First-principles data

Ir-Pt compound IrPt<sub>2</sub> [P-3m1], N<sub>i</sub> defect by DFT-r2SCAN → N binding energy (one added atom) -1.33 eV, relaxation volume of one N interstitial 10.6 Å^3, change in total magnetization of the cell upon insertion of one N atom 0.00 Bohr magnetons